Crystal, Space group, Case, Method, Remark, Result
the reactant complex of the gas-phase protolysis TiBr4 + HCOOH → Ti(HCOO)Br3 + HBr, -, singlet, ωB97M-V//ωB97X-D3(BJ), not checked against measurements, "H_rel (298 K, separated reactants as zero) -33.9 kJ mol⁻¹"
the reaction 4 Al(CH3CH(CH2)CH3)3(g) + 1/2 [RhCl3]2(g) → RhAl(s) + 3 Al(CH3CH(CH2)CH3)2Cl(g) + 6 CH3C(CH2)CH3(g) + 3 H2(g), -, -, CCSD(T) with measured sublimation enthalpies and rev-vdW-DF2's formation energy of the solid, -, Δ_rH(298 K) -4.50 eV
orthorhombic Ca-Pt-Al compound CaPtAl, "Pnma, #62", "r2SCAN structure, axes b < a < c", DFT-PBEsol, -, ballistic conductance per unit area across the (001) plane 0.300 ×10¹⁵ S/m²; ballistic conductance per unit area across the (100) plane 0.427 ×10¹⁵ S/m²; ballistic conductance per unit area across the (010) plane 0.613 ×10¹⁵ S/m²; ballistic conductance per unit area across the (110) plane 0.592 ×10¹⁵ S/m²; ballistic conductance per unit area across the (101) plane 0.378 ×10¹⁵ S/m²; ballistic conductance per unit area across the (011) plane 0.557 ×10¹⁵ S/m²
the gas-phase dissociative ionization e⁻ + SiEtCl3 → SiCl3 + C2H5⁺ + 2 e⁻, -, -, PBE0-D3(BJ)//ωB97X-D3(BJ), not checked against measurements, 0 K thermochemical threshold energy 11.86 eV
individual W atom on the (110) surface of Ta, -, -, r2SCAN+rVV10, -, shortest interatomic distance to Ta at the equilibrium adsorption site (lowest in energy) 2.48 angstrom; elevation above the unadsorbed surface's outermost atom at the energetically lowest site 1.67 angstrom; q_Bader at the most stable adsorption site -0.68 e; Hirshfeld spin moment (absolute value) of the adsorbed atom at its global-minimum adsorption site 0.00 Bohr magnetons
Ru(COD)(CO)3/HCOOH thermal ALD process for Ru on Ru(0001), -, "doses: 10 Pa for 2 s then 100 Pa for 10 s, with 5 s purges, cod: 1,5-cyclooctadiene", a mean-field microkinetic model on rev-vdW-DF2 (worse than guessing on published processes), "this model missed its lab check; the model has no sink for the precursor's carbon, so any that stays limits growth; rests on which adsorbates are assumed to crowd each other; the precursor may go on decomposing, so the real window may end far lower; the film may be impure", minimum ALD-window substrate temperature (50–400 °C scanned) 400 °C
the gas-phase reaction Be(OEt)2 → Be(OH)(OEt) + C2H4, -, -, ωB97M-V//PBE0-D3(BJ), not checked against measurements, one-step enthalpic barrier at 298 K 267.8 kJ mol⁻¹; single-step barrier height in Gibbs free energy at 298 K and 1 bar 267 kJ mol⁻¹; single-step barrier height in Gibbs free energy at 500 K and 1 bar 266 kJ mol⁻¹; single-step barrier height in Gibbs free energy at 700 K and 1 bar 264 kJ mol⁻¹
hexagonal gallium mononitride, -, "(N_{i} + Al_{Ga}) complex, charge -1", DFT-r2SCAN, -, Bader charge on a single N atom at 2.7 Å from the defect centre -1.77 e; Bader charge on a single Ga atom at 2.8 Å from the defect centre 1.63 e; average partial charge from Bader analysis of 2 gallium atoms 3.0 Å away from the defect center 1.62 e; average partial charge from Bader analysis of 2 nitrogen atoms 3.2 Å away from the defect center -1.61 e; Bader charge on a single N atom at 3.3 Å from the defect centre -1.61 e; Bader charge on a single Ga atom at 3.3 Å from the defect centre 1.61 e
cubic Ir-Al compound IrAl, "Pm-3m, #221", "unsupported (110) film with a thickness of 4.02 nm, made, 19 atomic layers", DFT-r2SCAN, this method missed its lab check on elements' work functions, WF 5.10 eV
amorphous phase of InGaZnO4 (3 K/ps quench), -, "O atom (neighbours Ga at 1.86 Å (which has 4 O), Zn at 1.98 Å (5 O), Ga at 2.09 Å (6 O), In at 2.39 Å (3 O); 3.49 Å from the defect) at an O vacancy (charge 0; the missing O was bonded to 1 In, 1 Ga and 2 Zn; nearest metals In at 1.5 Å, Ga at 1.8 Å, Zn at 2.2 Å, Zn at 2.7 Å and Ga at 3.5 Å)", LAK with a full core hole on r2SCAN geometries, such values missed their lab check; a learned potential made the glass; includes a lasting rearrangement of the glass, change in oxygen K-edge X-ray absorption onset energy from that of the same atom without the defect 0.15 eV; O K-edge absorption centroid shift relative to the same atom without the defect -0.13 eV
Sn at the Σ19 (116)[1-10] symmetric tilt grain boundary in bcc Mo, -, one solute atom per 0.61 nm², DFT-r2SCAN, not checked against measurements, "ΔE_seg,FS from substitutional bulk Mo, minimum-energy site on either fracture surface, negative if bound -2.86 eV"
"freestanding (010)-oriented HfO2 thin film 6 cation layers thick, cut from the ferroelectric orthorhombic Pca2_1 phase", -, "polar axis c, with 4 H2O taken up on each face per 26 Å² cell", r2SCAN+rVV10, not checked against measurements, mean bond length of surface oxygen with 4 cation neighbours 2.16 angstrom; average Bader charge of 4-fold coordinated surface O -1.34 e; average bond length d_avg between surface OH and its 1 coordinating cation 2.01 angstrom; average Bader charge per surface OH with 1 cation neighbor -0.66 e; average M–OH bond length for surface OH coordinated to 2 cations 2.13 angstrom; average q_Bader of surface OH bound to 2 cations -0.67 e